DFT results

HSE06 predicts that interstitial O near the interface of Al2O3 on Al0.25Ga0.75N(0001) (3.8 Å into the amorphous Al2O3 from interface 1, the Ga face, (0001), of Al0.25Ga0.75N against Al2O3, bonded to 2 Al + 1 O at charge 0, bonded to 3 Al at charge -2) (remark: one site in one model) has a net spin moment (charge state -2) of 0.00 μB, a length of the O atom's shortest bond, to Al (charge state -2) of 1.700 Å and an intrinsic atomic orbital (IAO) charge of the O atom (charge state -2) of -0.95 e. HSE06 gives a Ge dangling bond (backed by three Ge) with added F near the interface of nitrided GeO2 on Ge(001) (0.9 Å into the Ge from interface 2) (remark: one site in one model) a net spin moment (charge state 0) of 0.00 μB, a length of the F atom's shortest bond, to Ge (charge state 0) of 1.761 Å and an intrinsic atomic orbital (IAO) charge of the F atom (charge state 0) of -0.52 e. HSE06 gives an O vacancy near the interface of amorphous HfO2 on amorphous Al2O3 (1.9 Å into the amorphous HfO2 from interface 1, at a site bonded to 3 Hf) (remark: one site in one model; the defect moves or rebonds away from this site) a net spin moment (charge state +2) of 0.00 μB and a shortest distance across the vacancy, Hf-Hf (charge state +2) of 3.25 Å. HSE06 predicts that interstitial O near the interface of amorphous HfO2 on amorphous SiO2 (3.4 Å into the amorphous HfO2 from interface 2, bonded to 2 O at charge +2, bonded to 4 Hf at charge -2) (remark: one site in one model; the defect moves or rebonds away from this site) has a net spin moment (charge state -2) of 0.00 μB, a length of the O atom's shortest bond, to Hf (charge state -2) of 2.019 Å and an intrinsic atomic orbital (IAO) charge of the O atom (charge state -2) of -0.82 e. HSE06 predicts that O interstitial near the amorphous Al2O3/amorphous InGaZn4O7 interface (depth of 4.4 Å in amorphous Al2O3 from interface 1, 3 Al neighbor(s) in charge state +2, 4 Al neighbor(s) in charge state -2) (remark: one site in one model) has a net spin moment (charge state -2) of 0.00 μB, a length of the O atom's shortest bond, to Al (charge state -2) of 1.795 Å and an intrinsic atomic orbital (IAO) charge of the O atom (charge state -2) of -0.87 e. HSE06 gives Al replacing In, plus added F, near the interface of an amorphous HfO2 layer on amorphous In2O3 (z = 3.0 Å into amorphous In2O3, with z = 0 at interface 1) (remark: one site in one model) a net spin moment (charge state -1) of 0.00 μB. HSE06 predicts that C replacing O, plus added H, near the interface of an amorphous Al2O3 layer on amorphous In3GaZn2O8 (z = 0.3 Å into amorphous Al2O3, with z = 0 at interface 1) (remark: one site in one model) has a net spin moment (charge state 0) of 1 μB and a largest Hirshfeld spin of one atom, on C (charge state 0) of 0.54 μB. HSE06 predicts that F on N's site with added H near the interface of Al2O3 on GaN(0001) (Al2O3/GaN interface 1, gallium-polar (0001) orientation of the GaN, 4.7 Å into the GaN) (remark: one site in one model; its depth differs with its charge) has a net spin moment (charge state +3) of 0.00 μB.